Calculated properties

| compound | symmetry | method | remark | result |
|---|---|---|---|---|
| ReRuAlSi2 | Cmcm | r2SCAN | - | G-modulus 159 GPa; Young's modulus 389 GPa |
| NiCrP2S6 | P21 | r2SCAN+rVV10 | the magnetic order is undecided | max. atomic moment 3.16 μ_B; magnetization 0.12 T; lowest energy among non-FM spin configurations, referenced to FM -67 meV per magnetic atom |